First-principles data

crystal & space group & method & calculated band gap [eV] \\
\hline
Li5CuSbAs & Pmma & DFT-HSE06 & 0.25 \\